Computed values

Within transition-state theory on r2SCAN+rVV10, the reaction Si3H8(g) + H* → SiH3* + Si2H6(g) (exchange with a surface group; the molecule's Si atom gives one of its own H atoms to the leaving group, and takes the surface's) at a surface Si atom at a step's edge on H-covered Si(001)-2×1 with unrebonded SB steps (4.73 nm² cell) (remark: not checked against measurements) is found to have a log10 k_ads→TS (k in s⁻¹) at 800 °C of 4.8.

Within r2SCAN+rVV10, adsorbed NH₃ on alpha-cristobalite SiO₂(101), 4.9 single SiOH/nm² (non-dissociative adsorption, θ = 0.61 nm⁻²) is found to have a deformation energy of the substrate of 0.27 eV, an adsorbate strain energy (distortion/interaction analysis) of 0.00 eV, an adsorbate-slab interaction energy, excluding deformation energies of -0.99 eV, an E_ads,nl (nonlocal dispersion part of the adsorption energy) of -0.08 eV, a ΔZPE_ads of 0.10 eV and a highest harmonic vibrational frequency of the adsorbate of 3584 cm-1.

Erbium substituting for gallium in zinc indium gallium oxide ZnInGaO₄ in R3m (ordered structure, neutral charge state) was studied in HSE06 hybrid DFT, where its radial distance R of the 3 nearest O atoms from Er equals 2.09 Å, its k_stretch(Er–O) for the 3 nearest O atoms equals 11.7 eV/Å², its interatomic distance r(Er–O) to the 4th closest O atom equals 2.15 Å, its spring constant along the line from erbium to the 4th closest oxygen atom equals 6.7 eV/Å², its interatomic distance r(Er–O) to the 5th closest O atom equals 2.17 Å and its spring constant along the line from erbium to the 5th closest oxygen atom equals 6.5 eV/Å².

Within HSE06 hybrid DFT, fluorine incorporated in place of oxygen in an amorphous oxide of In, Ga and Zn in the atomic ratio 4:2:3 (at an O position whose bonds measured 1.89 and 1.92 Å to Ga and 2.29 and 2.30 Å to In before the defect was created) (remark: a learned potential made the glass; not checked against measurements; one site in one model) is found to have an energy of the oxygen vacancy filling reaction with half a molecule of F₂ (defect charge 0 unfilled and +1 filled, Fermi level at the conduction band minimum, negative if favoured) of -4.82 eV and an energy of the oxygen vacancy filling reaction with half a molecule of F₂ (defect charge +2 unfilled and +1 filled, Fermi level at the conduction band minimum, negative if favoured) of -3.89 eV.

fluorite CoSi2(110) roughened by a half-monolayer strip of its own atoms between two straight steps (step separation ~15.9 Å, 120 Å² surface supercell) was studied in LAK + Boltzmann transport (remark: the same calculation in r2SCAN missed its lab check on pure metals; the bare face reconstructs in this cell), where its complement of the specularity parameter, 1 - p (0 for specular scattering) equals 0.452, its resistivity increase due to surface scattering times film thickness, per surface, for thick films, averaged over the direction of current flow equals 7.95 μΩ cm nm, its Δρ_∥·t per surface in the large-thickness limit (current parallel to the steps, along [11̄0]) equals 2.82 μΩ cm nm and its thickness times the resistivity added by one surface of a thick film, for current crossing the steps along [001] equals 13.22 μΩ cm nm.

CoO(g) + e⁻ → Co(g) + O⁻(g) was studied in CCSD(T)//ωB97X-D3(BJ) (remark: not checked against measurements; some of this molecule's thresholds have a large triples correction), where its 0 K thermochemical threshold energy equals 3.10 eV.

the Ru_Al defect 4.9 Å beneath the Al/Sc-terminated (111) surface of Al₃Sc was studied in rev-vdW-DF2 (remark: this method missed its lab check on pure metals), where its reaction energy ΔE for host + Ru(s) → Ru-substituted host + Al(s) equals -0.08 eV.

Within ωB97M-V//ωB97X-D3(BJ) (ωB97X-V for some structures), the gas-phase reaction MoOF4 + Si(NH2)4 → Mo(OSi(NH2)3)(NH2)F4 (second reactant: a molecular model of an amino group; surface modeled: silicon nitride) is found to have an Eckart transmission coefficient for the highest-energy transition state at 100 °C of 1, an Eckart transmission coefficient for the highest-energy transition state at 200 °C of 1, an Eckart transmission coefficient for the highest-energy transition state at 300 °C of 1 and an Eckart transmission coefficient for the highest-energy transition state at 400 °C of 1.

Within ωB97M-V//ωB97X-D3(BJ), gaseous ZrCl3(NMe2) (name: trichloro(dimethylamido)zirconium) (remark: not checked against measurements; a structure keeps a stray imaginary mode) is found to have an adiabatic ionization potential of 8.55 eV.

Within HSE06 ΔSCF on r2SCAN+rVV10 geometries, a C atom (bonded to 2 O, and to O of the surface) of intact adsorbed CO2 on bare MgO(100) (coverage 0.71 per nm²) (remark: less sure, as electrons probably drifted into a level that the hole pulls down) is found to have a C 1s BE (vs. E_vac of the adsorbate-free surface, one-point calibration to experiment) of 294.08 eV.

A C atom (bonded to 3 H and C) of intact adsorbed EtOH on bare Al(111) (coverage 0.91 per nm²) was studied in r2SCAN on r2SCAN+rVV10 geometries (remark: the hole is probably overscreened in this small cell), where its q_Bader(C) with the core hole (hole charge included) equals -1.14 e and its ΔN_Bader of the adsorbate (core-hole state minus ground state, overestimates charge transfer) equals 0.44.

the reaction NH* + O* → OH* + N* on N-terminated ε-TaN(10-11) was studied in harmonic transition-state theory on optB88-vdW//rev-vdW-DF2 (remark: the same calculation in rev-vdW-DF2 missed its lab check on barriers; a much lower path may exist), where its log10 of the site-normalized forward rate constant in s⁻¹ at unit coverages, 200 °C equals -9.1, its log10 of the site-normalized forward rate constant in s⁻¹ at unit coverages, 300 °C equals -5.3, its log10 of the site-normalized forward rate constant in s⁻¹ at unit coverages, 400 °C equals -2.6 and its log10 of the site-normalized backward rate constant in s⁻¹ at unit coverages, 300 °C equals 4.1.

a two-atom system of uncharged Hf and Ir in free space (lowest electronic state found, relative to the separated-atom limit) was studied in scalar-relativistic LDA (remark: not checked against measurements; lacks spin-orbit coupling, which matters here), where its E_int at R = 1.8 Å equals -5.558 eV and its E_int at R = 2 Å equals -8.273 eV.

Within r2SCAN meta-GGA, the N_O defect in a-In-Ga-O (In/Ga = 1/1) (charge -1, as a nitride ion, with N bonded to Ga at 1.90 Å, Ga at 1.93 Å, Ga at 2.00 Å) (remark: a learned potential made the glass) is found to have a highest local vibrational mode frequency of the defect (harmonic, frozen host) of 667 cm-1 and a Bader effective charge of that N of -1.60 e.

Substitutional carbon paired with hydrogen in an interstitial position in diamond-cubic Ge in Fd3̄m (ground-state configuration in each charge state) was studied in HSE06 hybrid DFT, where its acceptor ionization energy (0/-1) equals 0.48 eV, its linear pressure coefficient of ε(0/-1) − E_VBM equals -33 meV/GPa and its pressure coefficient of the (0/-1) transition level relative to the conduction band, as depth below the CBM equals 84 meV/GPa.

Within r2SCAN meta-GGA, an O atom (neighbours Ga at 1.91 Å (which has 4 O), Zn at 1.93 Å (3 O), Zn at 2.01 Å (4 O); 3.32 Å from the defect) at an O vacancy (charge +1; the missing O was bonded to 1 In, 1 Ga and 2 Zn; nearest metals Zn at 1.7 Å, Zn at 2.0 Å, In at 2.3 Å, Ga at 2.9 Å and Ga at 3.7 Å) in amorphous In-Ga-Zn oxide (In:Ga:Zn = 1:1:2) (remark: a learned potential made the glass; this form is never the stable one in HSE06) is found to have a l = 0 component of the spin population in the atom's PAW augmentation sphere of 0.003 electrons and a p-electron spin moment of the atom within its PAW sphere of 0.041 electrons.

dissociative electron attachment to gas-phase FCO yielding CF⁻ + O was studied in B2GP-PLYP-D3(BJ)//ωB97X-D3(BJ) (remark: not checked against measurements), where its 0 K thermochemical threshold energy equals 6.41 eV.

The reaction Si-O + H2O → Si-OH + H-O of one molecule with one Si-O bond in a-Si₂N₂O (single typical site: bond length 1.64 Å, Si under attack with 1 O and 3 N neighbors, departing O with 2 Si neighbors and a bond angle of 128°) was studied in r2SCAN+rVV10 (remark: a learned potential made the glass; the attacked bond doesn't fully break), where its zero-point vibrational energy (ZPVE) correction to the saddle-point energy relative to the free molecule and the gas-free glass equals 0.06 eV.

Within r2SCAN+rVV10 on rescaled rev-vdW-DF2 geometries, Ru replacing one Si atom at a depth of 0.6 Å in Ni-terminated δ-Ni₂Si(100) (indexed with b < a < c) (remark: the same calculation in rev-vdW-DF2 missed its lab check on pure metals; the clean slab may be magnetic) is found to have a reaction energy ΔE for host + Ru(s) → Ru-substituted host + Si(s) of 3.07 eV.

Within HSE06 + one-dimensional multiphonon theory, a hafnium vacancy in ferroelectric orthorhombic HfO₂ (total spin moment of 0 μB in the 0 charge state and 1 μB in the -1 charge state) (remark: the same atoms are lower as another defect; a lower electronic state was found; the carrier changes its orbital on the way; one vibration describes it poorly; other routes probably dominate; such values missed their lab check badly, and real capture can be far faster) is found to have a σ_p (direct multiphonon, 300 K, q = -1) of 2.5e-20 cm², a σ_p (direct multiphonon, 450 K, q = -1) of 8.9e-19 cm², a nonradiative hole capture coefficient at 300 K, direct multiphonon emission, for a centre initially in charge state -1 of 1.5e-13 cm³/s and an activation energy of the hole capture cross section near 300 K for charge state -1 of 0.28 eV.

Within r2SCAN meta-GGA, B on Ga's site next to F on N's site in wurtzite GaN in P63mc (charge 0, atom: F with 1 B at 1.44 Å, part of the defect) is found to have a net Bader charge on F in the ground state of -0.91 e.

Within a collision-limit estimate on ωB97M(2)//PBE0-D3(BJ), the gas-phase reaction HfCl3(OEt) → HfCl2(OEt) + Cl (remark: not checked against measurements) is found to have an upper-bound log10 k(p→∞) at 200 °C, with k in s⁻¹ of -38.6, an upper-bound log10 k(p→∞) at 300 °C, with k in s⁻¹ of -28.8 and an upper-bound log10 k(p→∞) at 400 °C, with k in s⁻¹ of -22.0.

the gas-phase dipolar dissociation e⁻ + Mo(CO)₅(PH₃) → Mo(CO)₄(PH₃)⁻ + CO⁺ + e⁻ was studied in B2GP-PLYP-D3(BJ)//ωB97X-D3(BJ) (remark: not checked against measurements), where its 0 K thermochemical threshold energy equals 14.25 eV.

Within PBEsol on HSE06 geometries, fluorine substituting for oxygen in hexagonal La₂O₃ (charge 0, spin 1/2, on the O site with 6 La at a mean 2.73 Å, about C3v symmetry, nucleus: La with 7 O at 2.35 to 2.73 Å, 3.88 Å from the atom with the most spin, mean of 3 alike) (remark: hardly checked against measurements for such a metal; this charge is never the stable one; the defect's images may have set the spin's place; the orbital term is left out, and may be large; the isotropic part lacks core polarization) is found to have a ¹³⁹La isotropic hyperfine coupling constant of 2.88 MHz and an anisotropic HF constant b of ¹³⁹La (defined by A∥ = a + 2b) of -0.09 MHz.